DFT (PBEsol) predicts that Ni2TaCo6Al3 (space group Pmm2, orthorhombic) has a net moment of 0.37 μB per atom.

PBEsol+D3 gives the fluorite-type Al2Cu (110) surface (space group Fm-3m, cubic) (thickness t = 8.1 Å) a work function of 4.66 eV.

DFT (PBEsol) predicts that the SrCuNiAs2 (100) surface (space group I-4m2, tetragonal) (thickness t = 8.3 Å) has a surface energy of 0.96 J/m².

DFT (PBEsol) predicts that the (001) surface of B20 RuGe (space group P213) (9.7 Å film) has a surface energy of 1.92 J/m².

r2SCAN meta-GGA predicts that the rhombohedral GeTe (11-20) surface (thickness t = 6.2 Å) has an electron affinity of 4.30 eV. As measured, GeTe (R3m) has an electron affinity of 4.2 eV (2e+20 carriers per cm³, from Al-Al2O3-GeTe junction, tunnelling).

DFT (PBEsol) gives Ti2AlC MAX phase (space group P63/mmc, hexagonal) a density of states within about 0.4 eV of the Fermi level of 0.388 states/eV per atom.

WC predicts that ZrHfN2 (space group P4/mmm) has a density of states within about 0.4 eV of the Fermi level of 0.302 states/eV per atom.

revPBE gives the MoP (11-20) surface (space group P-6m2, hexagonal) (thickness t = 9.6 Å) (remark: doubtful: it includes the strain energy of another functional's geometry) a surface energy of 2.30 J/m².